DFT results

Q: What does HSE give for the (11-20) surface of MgInVCl6 (space group P312) (6.3 Å film)?
A: The largest local spin magnetic moment μ_spin is 1.784 μB.

Q: What does rMS-RPBEl give for the (010) surface of BaSrCdPBi (space group Cmc21) (17.0 Å film) (remark: doubtful: it includes the strain energy of another functional's geometry)?
A: The E_surf is 0.74 J m⁻².

Task: estimate the HSE result for a (110)-oriented Ta5WRu4 surface (space group P4/mmm) (slab thickness = 4.5 Å).
Answer: calculated bandgap energy 0.00 eV

Task: estimate the LDA result for a neutral antimony vacancy (VSb) in Ti4SbN2S (space group P-6m2) (32-atom supercell).
Answer: N(E) within ~0.4 eV of EF 0.555 states/eV per atom

Task: estimate the GGA-PBEsol result for neutral interstitial copper (Cu_i) in NaSrCuF6 (space group P312) (27-atom supercell, referenced to the pure elements).
Answer: defect formation energy -1.68 eV

Q: What does r²SCAN give for a (001)-oriented Pt5Ni4 surface (space group C2/m) (slab thickness = 7.6 Å)?
A: The N(E) within ~0.2 eV of EF is 1.016 states/eV per atom, the spin polarization ratio near the Fermi energy is -43.87 % and the largest local spin magnetic moment μ_spin is 1.048 μB.

Q: What does HSE give for germanium at the tin position (GeSn) in Au2AgIn2Sn (space group P-4m2) (site fraction 1/4)?
A: The N(E) within ~0.4 eV of EF is 0.313 states/eV per atom.

Task: estimate the HSE result for a (001)-oriented slab of Ba2CoN2 (thickness t ≈ 13 Å (ordered-cell indices), O substitution at the outermost N sites).
Answer: IP 1.34 eV

Q: What does vdW-DF3-opt2 give for Ca3Cu4Si2 (space group C2/m)?
A: The N(E) within ~0.4 eV of EF is 0.462 states/eV per atom.

Task: estimate the r²SCAN result for a neutral silicon vacancy (VSi) (site 4 of 6) in GeSi6C6Sn (space group Cm) (42-atom supercell, referenced to the pure elements).
Answer: defect formation energy 5.72 eV

Task: estimate the OFR2 result for sulfur at the selenium position (SSe) (site 3 of 5) in Hf4Se5Te3 (space group P3m1) (site fraction 1/15) (remark: doubtful: the average over energy may be far from the value at the Fermi level itself, and can even change the other way).
Answer: N(E) within ~0.4 eV of EF 0.199 states/eV per atom

Task: estimate the HSEsol result for Ba2PdZn3Ga4 (space group P-4m2).
Answer: N(E) within ~0.4 eV of EF 0.394 states/eV per atom

Q: What does r²SCAN give for Sc2ZnN (space group Cmcm)?
A: The N(E) within ~0.2 eV of EF is 0.444 states/eV per atom.

Q: What does r²SCAN+rVV10 give for the (010) surface of Sr2FeO3 (space group Immm) (7.6 Å film)?
A: The IP is 2.18 eV.

Q: What does r²SCAN+SOC give for HfTi2Se (space group Cmcm)?
A: The N(E) within ~0.2 eV of EF is 0.632 states/eV per atom.

Q: What does MS1 give for tungsten at the aluminum position (WAl) in CuAl2O4 (copper aluminate) (space group Fd-3m) (site fraction 1/16)?
A: The N(E) within ~0.4 eV of EF is 0.224 states/eV per atom, the spin polarization ratio near the Fermi energy is -97.44 %, the net magnetic moment of the simulation cell (spin only) is 5 μB and the largest local spin magnetic moment μ_spin is 0.518 μB.